Simulation summary

GePb5C2 (Pmm2) by LAK (remark: doubtful) -> electronic density of states near the Fermi level (within about 0.2 eV) 0.333 states/eV per atom